DFT results

ZnCoOSe in P3m1 by DFT (PBEsol) → spin polarisation near the Fermi level -77.67 %, largest spin moment on one atom 2.338 μB